Simulation summary

| crystal | space group | method | estimated energy of Ce³⁺'s lowest 4f-5d absorption [eV] |
|---|---|---|---|
| cubic SrF2 | Fm-3m | PBEsol ΔSCF estimate, scaled to measurement | 4.13 |